Computed values

amorphous SiO2 with 4.1 F per nm², etch step (*O)SiF3 + CH3F(g) → *OCH3 + SiF4(g) (CH3F breaking the last Si-O back bond; once the site has reacted with 1 HF), at the Si that starts bonded to F at 1.56, F at 1.57, F at 1.57 and O at 1.61 Å, whose 1.61 Å bond breaks, 1.45 nm² cell / r2SCAN+rVV10 (remark: one edge is a state of the slab's back; one patch of a glass that a learned potential made; one site of one small amorphous model; the surface is metastable, as it has a lower form) / bottom of the slab's unoccupied states relative to vacuum at the end of the step, with any evolved gas removed: -2.22 eV